Computed values

formula & theory & result \\
\hline
interstitial As in the amorphous film of an a-Ti₀.₅₀Si₀.₅₀/Si contact (site 3, 2 Ti and 6 Si neighbors, sample 6) & HSE06 (our DFT code, unrelaxed) & E_seg relative to the bulk 3.13 eV; ΔSBH for electrons -0.044 eV \\
S for Ge in plane 3 (site 8, with 3 Ge and 1 Si as neighbours) at a contact of amorphous Ti0.50(Si,Ge)0.50 on Si0.5Ge0.5, wide sample 1 & r2SCAN (VASP, relaxed) & E_seg relative to the bulk -1.60 eV; ΔSBH for electrons -0.414 eV; volume change on adding the dopant 3.16 Å³ \\